{"compound": "unsupported ultrathin film of rutile-phase GeO₂ (P42/mnm) consisting of 6 cation planes parallel to (100)", "system": "5 adsorbed H₂O per face in a 2×2 cell (51 Å²)", "method": "r2SCAN+rVV10", "remark": "not checked against measurements", "effective coordination number in cation layer 1 (counted from the surface, mean of both faces)": 5.9, "effective coordination number in cation layer 2 (counted from the surface, mean of both faces)": 6.0, "effective coordination number in cation layer 3 (counted from the surface, mean of both faces)": 6.0}
{"compound": "polar o-phase (Pca21) Hf₀.₅Zr₀.₅O₂ (101) film with 4 layers of metal ions and vacuum on both sides", "system": "(1×2) slab polarized along c, alternating planes of hafnium and zirconium, 1 O²⁻ per 74 Å² cell taken from the negative face and placed on the positive face", "method": "r2SCAN+rVV10", "remark": "not checked against measurements; it may have no barrier to the lower form; only metastable", "effective coordination number in cation layer 1 (counted from the polarization's positive face)": 4.7}
{"compound": "isolated slab with 8 metal-atom layers built from bulk antipolar Pbca HfO₂ in the (201) orientation", "system": "indexing cell 10.0 Å × 5.2 Å × 5.0 Å, H₂O uptake of 6 per 74 Å² per side", "method": "r2SCAN+rVV10", "remark": "not checked against measurements", "effective coordination number in cation layer 1 (counted from the surface, mean of both faces)": 6.3, "effective coordination number in cation layer 2 (counted from the surface, mean of both faces)": 6.9, "effective coordination number in cation layer 3 (counted from the surface, mean of both faces)": 6.9, "effective coordination number in cation layer 4 (counted from the surface, mean of both faces)": 6.85}